DFT results

compound  symmetry  theory  WF [eV]
TiTa2(20-21)  P-3m1, no. 164  r2SCAN+rVV10  3.74